Formula & Space group & Functional & Se–neighbour distance averaged over the 4 closest atoms [Å] \\
\hline
ordered HgSe₀.₅S₀.₂₅Te₀.₂₅ & Amm2 & r2SCAN & 2.691 \\